Calculated properties

| Formula | Symmetry | System | Functional | Result | experiment |
|---|---|---|---|---|---|
| Ta2WMoC4 | Amm2 | neutral W-on-Ta antisite (site 1 of 2), 24-atom cell, from the pure elements | SevenNet-0 (machine-learned potential) | defect formation enthalpy ΔHf 0.3 eV | - |
| white tin (Sn) | - | (110) surface, film 12.4 angstroms in thickness | GGA-PBEsol | workfunction 4.4 eV | Sn (I41/amd): work function = 4.4 eV (W0 in W = W0 + alpha T, extrapolated to 0 K, thermionic emission) |
| ZrWSi | Ima2 | (010) surface, 6.2 Å film | PW91 | average DOS within approximately ±0.2 eV of the Fermi level 1.116 states/eV per atom | - |
| Co3Al2Fe | P-3m1 | - | PET-OMat-S (machine-learned potential) | volume 12 A^3/atom | - |
| ordered W0.5Mo0.5 (010) surface | Cmmm | film 6.7 angstroms in thickness | GGA-PBEsol | average DOS within approximately ±0.2 eV of the Fermi level 0.901 states/eV per atom | - |
| Ti2PtAu (110) surface | P4/mmm | film 4.0 angstroms in thickness | EAM (force field) | surface energy 1.5 J/m2 | - |
| Cs2PdI6 (100) surface | I4/mmm | film 4.4 angstroms in thickness | r²SCAN | mean NN distance 2.974 Å; vertical distance between the film's topmost and bottommost nuclei 3.755 Å; minimum interatomic distance 2.668 Å | - |
| LaTaO4 | I-4m2 | - | AM05 | calculated band gap Eg 2.3 eV | - |